First-principles data

H loss from N(CH3)2* to give CH3NCH2* and H* on the Si-terminated (10-12) facet of NbSi2 already carrying 5.9 N adatoms per nm², 1.53 nm² cell; RPBE//rev-vdW-DF2 (remark: the surface itself rearranges; the layer has a lower arrangement that the search missed; the barrier may be too low, as DFT didn't follow the whole path); barrier height from the adsorbed reactant to the transition state: 1.11 eV